crystal  space group  method  calculated VBM–CBM gap [eV]
ferruccite (sodium tetrafluoroborate)  Cmcm, no. 63  B3LYP  10.34